| formula | symmetry | functional | calculated E_gap [eV] |
|---|---|---|---|
| MgHg₂Zn₂Te₅ | C222₁ | M06-HF | 5.82 |